Crystal, Symmetry, Case, Method, Remark, Result
orthorhombic Ga (gallium), Cmcm, "structure optimized with r2SCAN, axes chosen so that b > c > a", HSE06 + Boltzmann transport with a constant relaxation time, the same calculation in r2SCAN missed its lab check on Hall coefficients for a constant mean free path; the lattice has imaginary phonons at 295 K in one or more functionals; the mean Hall coefficient's sign depends on the scattering that is assumed, "ordinary Hall coefficient R_0 at 295 K in a weak field parallel to a (negative for electron-like carriers) 0.018 ×10⁻¹⁰ m³/C; ordinary R_H (B ∥ b, B → 0, 295 K) 0.204 ×10⁻¹⁰ m³/C; low-field ordinary Hall coeff. (295 K, B ∥ c, n-type negative) 0.037 ×10⁻¹⁰ m³/C; direction-averaged ordinary low-field Hall coefficient R_H at 295 K (negative for electrons) 0.086 ×10⁻¹⁰ m³/C"
cubic Bi2K, Fd-3m, relaxed using the r2SCAN functional, r2SCAN + Boltzmann transport with a constant mean free path, "this method missed its lab check; without dispersion, so weakly bound layers or chains may lie too far apart; the bands' parts of the mean Hall coefficient nearly cancel, so unequal scattering could change even its sign", low-field ordinary Hall constant at 295 K (positive if hole-like) -0.605 ×10⁻¹⁰ m³/C
orthorhombic GaK, Pnma, r2SCAN-optimized geometry with lattice parameters b < c < a, PBEsol + Boltzmann transport with a constant relaxation time, the same calculation in r2SCAN missed its lab check on Hall coefficients for a constant mean free path; the mean Hall coefficient's sign depends on the scattering that is assumed; may not be converged; so anisotropic that a polycrystal's value can lie far from the mean, "ordinary Hall coefficient R_0 at 295 K in a weak field parallel to a (negative for electron-like carriers) 21.1 ×10⁻¹⁰ m³/C; ordinary R_H (B ∥ b, B → 0, 295 K) -176 ×10⁻¹⁰ m³/C; low-field ordinary Hall coeff. (295 K, B ∥ c, n-type negative) 15.1 ×10⁻¹⁰ m³/C; direction-averaged ordinary low-field Hall coefficient R_H at 295 K (negative for electrons) -46.5 ×10⁻¹⁰ m³/C"
ScRu3C, Pm-3m, r2SCAN structure, r2SCAN with spin–orbit coupling + Boltzmann transport with a constant mean free path, the same calculation in r2SCAN missed its lab check, low-field ordinary Hall constant at 295 K (positive if hole-like) 2.06 ×10⁻¹⁰ m³/C
Cu5Sn2Te7, C2, "r2SCAN structure, axes b < c < a", r2SCAN + Boltzmann transport with a constant relaxation time, "this method missed its lab check on Hall coefficients for a constant mean free path; without dispersion, so weakly bound layers or chains may lie too far apart", direction-averaged ordinary low-field Hall coefficient R_H at 295 K (negative for electrons) 15.8 ×10⁻¹⁰ m³/C
Nb3Bi, Pm-3n, r2SCAN structure, PBEsol + Boltzmann transport with a constant relaxation time, the same calculation in r2SCAN missed its lab check on Hall coefficients for a constant mean free path; the mean Hall coefficient's sign depends on the scattering that is assumed, low-field ordinary Hall constant at 295 K (positive if hole-like) -2.46 ×10⁻¹⁰ m³/C
tetragonal Mo5Si3, I4/mcm, r2SCAN structure, LAK + Boltzmann transport with a constant relaxation time, the same calculation in r2SCAN missed its lab check on Hall coefficients for a constant mean free path, "ordinary Hall coefficient R_0 at 295 K in a weak field parallel to a (negative for electron-like carriers) -1.11 ×10⁻¹⁰ m³/C; low-field ordinary Hall coeff. (295 K, B ∥ c, n-type negative) 2.82 ×10⁻¹⁰ m³/C; direction-averaged ordinary low-field Hall coefficient R_H at 295 K (negative for electrons) 0.202 ×10⁻¹⁰ m³/C"
hexagonal GaPtZr, P-62c, relaxed using the r2SCAN functional, PBEsol + Boltzmann transport with a constant relaxation time, the same calculation in r2SCAN missed its lab check on Hall coefficients for a constant mean free path; so anisotropic that a polycrystal's value can lie far from the mean, "ordinary Hall coefficient R_0 at 295 K in a weak field parallel to a (negative for electron-like carriers) -9.52 ×10⁻¹⁰ m³/C; low-field ordinary Hall coeff. (295 K, B ∥ c, n-type negative) 0.724 ×10⁻¹⁰ m³/C; direction-averaged ordinary low-field Hall coefficient R_H at 295 K (negative for electrons) -6.10 ×10⁻¹⁰ m³/C"
tetragonal Ga3Ti2, P4/m, relaxed using the r2SCAN functional, r2SCAN + Boltzmann transport with a constant relaxation time, this method missed its lab check on Hall coefficients for a constant mean free path; the mean Hall coefficient's sign depends on the scattering that is assumed, "ordinary Hall coefficient R_0 at 295 K in a weak field parallel to a (negative for electron-like carriers) 0.324 ×10⁻¹⁰ m³/C; low-field ordinary Hall coeff. (295 K, B ∥ c, n-type negative) -2.03 ×10⁻¹⁰ m³/C; direction-averaged ordinary low-field Hall coefficient R_H at 295 K (negative for electrons) -0.460 ×10⁻¹⁰ m³/C"
MnP-type molybdenum monoarsenide, -, "DFT-r2SCAN optimised structure, b_0 < a_0 < c_0", PBEsol + Boltzmann transport with a constant mean free path, the same calculation in r2SCAN missed its lab check, "ordinary Hall coefficient R_0 at 295 K in a weak field parallel to a (negative for electron-like carriers) -3.10 ×10⁻¹⁰ m³/C; ordinary R_H (B ∥ b, B → 0, 295 K) -5.92 ×10⁻¹⁰ m³/C; low-field ordinary Hall coeff. (295 K, B ∥ c, n-type negative) 3.39 ×10⁻¹⁰ m³/C; direction-averaged ordinary low-field Hall coefficient R_H at 295 K (negative for electrons) -1.88 ×10⁻¹⁰ m³/C"
tetragonal InBi (indium bismuthide), P4/nmm, relaxed using the r2SCAN functional, PBEsol + Boltzmann transport with a constant relaxation time, "the same calculation in r2SCAN missed its lab check on Hall coefficients for a constant mean free path; without dispersion, so weakly bound layers or chains may lie too far apart; the mean Hall coefficient's sign depends on the scattering that is assumed", "ordinary Hall coefficient R_0 at 295 K in a weak field parallel to a (negative for electron-like carriers) -4.43 ×10⁻¹⁰ m³/C; low-field ordinary Hall coeff. (295 K, B ∥ c, n-type negative) 2.76 ×10⁻¹⁰ m³/C; direction-averaged ordinary low-field Hall coefficient R_H at 295 K (negative for electrons) -2.04 ×10⁻¹⁰ m³/C"
orthorhombic Sn5Sr3, Cmcm, "DFT-r2SCAN optimised structure, b_0 < a_0 < c_0", r2SCAN + Boltzmann transport with a constant relaxation time, this method missed its lab check on Hall coefficients for a constant mean free path, "ordinary Hall coefficient R_0 at 295 K in a weak field parallel to a (negative for electron-like carriers) 1.05 ×10⁻¹⁰ m³/C; ordinary R_H (B ∥ b, B → 0, 295 K) 2.06 ×10⁻¹⁰ m³/C; low-field ordinary Hall coeff. (295 K, B ∥ c, n-type negative) -2.88 ×10⁻¹⁰ m³/C; direction-averaged ordinary low-field Hall coefficient R_H at 295 K (negative for electrons) 0.077 ×10⁻¹⁰ m³/C"
fcc lanthanum, Fm-3m, -, RPBE + Boltzmann transport with electron-phonon scattering, the same calculation in r2SCAN missed its lab check on Hall coefficients for a constant mean free path; the structure isn't fully relaxed; the lattice has imaginary phonons at 295 K in one or more functionals; may not be converged; the mean free path is too short for Boltzmann transport to be reliable, low-field ordinary Hall constant at 295 K (positive if hole-like) 0.009 ×10⁻¹⁰ m³/C
hexagonal AuScGe, P63mc, relaxed using the r2SCAN functional, HSE06 + Boltzmann transport with a constant relaxation time, "the same calculation in r2SCAN missed its lab check on Hall coefficients for a constant mean free path; its Fermi surface is small, so slight doping could change this greatly; a component's sign depends on the scattering that is assumed", "ordinary Hall coefficient R_0 at 295 K in a weak field parallel to a (negative for electron-like carriers) 259 ×10⁻¹⁰ m³/C; low-field ordinary Hall coeff. (295 K, B ∥ c, n-type negative) 357 ×10⁻¹⁰ m³/C; direction-averaged ordinary low-field Hall coefficient R_H at 295 K (negative for electrons) 292 ×10⁻¹⁰ m³/C"
tetragonal Au4Sc, I4/m, relaxed using the r2SCAN functional, r2SCAN + Boltzmann transport with a constant mean free path, this method missed its lab check; a component's sign depends on the scattering that is assumed, "ordinary Hall coefficient R_0 at 295 K in a weak field parallel to a (negative for electron-like carriers) 3.94 ×10⁻¹⁰ m³/C; low-field ordinary Hall coeff. (295 K, B ∥ c, n-type negative) 0.476 ×10⁻¹⁰ m³/C; direction-averaged ordinary low-field Hall coefficient R_H at 295 K (negative for electrons) 2.79 ×10⁻¹⁰ m³/C"
alpha-tungsten carbide, -, relaxed using the r2SCAN functional, r2SCAN with spin–orbit coupling + Boltzmann transport with a constant relaxation time, the same calculation in r2SCAN missed its lab check on Hall coefficients for a constant mean free path, "ordinary Hall coefficient R_0 at 295 K in a weak field parallel to a (negative for electron-like carriers) 18.1 ×10⁻¹⁰ m³/C; low-field ordinary Hall coeff. (295 K, B ∥ c, n-type negative) 20.6 ×10⁻¹⁰ m³/C; direction-averaged ordinary low-field Hall coefficient R_H at 295 K (negative for electrons) 18.9 ×10⁻¹⁰ m³/C"
Heusler InPd2Lu, -, relaxed using the r2SCAN functional, r2SCAN + Boltzmann transport with a constant mean free path, this method missed its lab check; the mean Hall coefficient's sign depends on the scattering that is assumed, low-field ordinary Hall constant at 295 K (positive if hole-like) 0.857 ×10⁻¹⁰ m³/C
hexagonal SnRhZr, P-62c, relaxed using the r2SCAN functional, r2SCAN + Boltzmann transport with a constant relaxation time, this method missed its lab check on Hall coefficients for a constant mean free path; so anisotropic that a polycrystal's value can lie far from the mean, "ordinary Hall coefficient R_0 at 295 K in a weak field parallel to a (negative for electron-like carriers) -7.83 ×10⁻¹⁰ m³/C; low-field ordinary Hall coeff. (295 K, B ∥ c, n-type negative) -3.01 ×10⁻¹⁰ m³/C; direction-averaged ordinary low-field Hall coefficient R_H at 295 K (negative for electrons) -6.22 ×10⁻¹⁰ m³/C"
LaCoSi3, I4mm, r2SCAN structure, HSE06 + Boltzmann transport with a constant relaxation time, the same calculation in r2SCAN missed its lab check on Hall coefficients for a constant mean free path, "ordinary Hall coefficient R_0 at 295 K in a weak field parallel to a (negative for electron-like carriers) 0.248 ×10⁻¹⁰ m³/C; low-field ordinary Hall coeff. (295 K, B ∥ c, n-type negative) -0.415 ×10⁻¹⁰ m³/C; direction-averaged ordinary low-field Hall coefficient R_H at 295 K (negative for electrons) 0.027 ×10⁻¹⁰ m³/C"
rock salt zirconium monocarbide, -, relaxed using the r2SCAN functional, r2SCAN with spin–orbit coupling + Boltzmann transport with a constant relaxation time, the same calculation in r2SCAN missed its lab check on Hall coefficients for a constant mean free path; the mean Hall coefficient's sign depends on the scattering that is assumed, low-field ordinary Hall constant at 295 K (positive if hole-like) -1.15 ×10⁻¹⁰ m³/C
hexagonal MoZrP, P-62m, relaxed using the r2SCAN functional, HSE06 + Boltzmann transport with a constant mean free path, the same calculation in r2SCAN missed its lab check; the mean Hall coefficient's sign depends on the scattering that is assumed; so anisotropic that a polycrystal's value can lie far from the mean, "ordinary Hall coefficient R_0 at 295 K in a weak field parallel to a (negative for electron-like carriers) 4.58 ×10⁻¹⁰ m³/C; low-field ordinary Hall coeff. (295 K, B ∥ c, n-type negative) -7.92 ×10⁻¹⁰ m³/C; direction-averaged ordinary low-field Hall coefficient R_H at 295 K (negative for electrons) 0.410 ×10⁻¹⁰ m³/C"
tetragonal Cu2TlS2, I4/mmm, relaxed using the r2SCAN functional, r2SCAN with spin–orbit coupling + Boltzmann transport with a constant mean free path, the same calculation in r2SCAN missed its lab check; so anisotropic that a polycrystal's value can lie far from the mean, "ordinary Hall coefficient R_0 at 295 K in a weak field parallel to a (negative for electron-like carriers) 3.78 ×10⁻¹⁰ m³/C; low-field ordinary Hall coeff. (295 K, B ∥ c, n-type negative) 4.34 ×10⁻¹⁰ m³/C; direction-averaged ordinary low-field Hall coefficient R_H at 295 K (negative for electrons) 3.96 ×10⁻¹⁰ m³/C"
Y5Si3, P63/mcm, r2SCAN structure, HSE06 + Boltzmann transport with a constant relaxation time, the same calculation in r2SCAN missed its lab check on Hall coefficients for a constant mean free path, "ordinary Hall coefficient R_0 at 295 K in a weak field parallel to a (negative for electron-like carriers) -14.7 ×10⁻¹⁰ m³/C; low-field ordinary Hall coeff. (295 K, B ∥ c, n-type negative) -27.1 ×10⁻¹⁰ m³/C; direction-averaged ordinary low-field Hall coefficient R_H at 295 K (negative for electrons) -18.8 ×10⁻¹⁰ m³/C"
Ba, Cmcm, "r2SCAN structure, axes a < c < b", r2SCAN + Boltzmann transport with a constant mean free path, this method missed its lab check; the structure isn't fully relaxed; the lattice has imaginary phonons at 295 K in one or more functionals, "ordinary Hall coefficient R_0 at 295 K in a weak field parallel to a (negative for electron-like carriers) 1.96 ×10⁻¹⁰ m³/C; ordinary R_H (B ∥ b, B → 0, 295 K) 8.19 ×10⁻¹⁰ m³/C; low-field ordinary Hall coeff. (295 K, B ∥ c, n-type negative) 24.4 ×10⁻¹⁰ m³/C; direction-averaged ordinary low-field Hall coefficient R_H at 295 K (negative for electrons) 11.5 ×10⁻¹⁰ m³/C"